Simulation summary

We ran DFT (PBEsol) on HgAl2Se2Te2 (C2) and found that its θD from the mean sound velocity is 197.9 K.
When CrS (P63/mmc) is calculated with DFT (PBEsol) (remark: not the ground state), the density ρ is 5.219 g/cm³, the average nearest-neighbor distance ⟨dNN⟩ is 2.374 angstrom, the a-axis length is 3.352 angstrom, the cell length c is 5.498 angstrom and the average nearest-neighbor distance at the 6-coordinate Cr site is 2.374 angstrom. In experiments on it, the density is 4.85 g/cm³ (hexagonal) and a = 3.46, c = 5.78 Å (NiAs type).
We ran DFT (r2SCAN) on roquesite (CuInS2) ((001)-plane biaxial strain: +3%, cell clamped out of plane) and found that its average nearest-neighbor distance ⟨dNN⟩ is 2.407 angstrom, its shortest bond length from In to its first coordination sphere is 2.529 angstrom and its maximum first-shell In–neighbour separation r_max is 2.529 angstrom.
When V4InC2As (P-6m2) is calculated with HSE12s, the density of states N(E) averaged over approximately EF ± 0.2 eV is 0.441 states/eV per atom.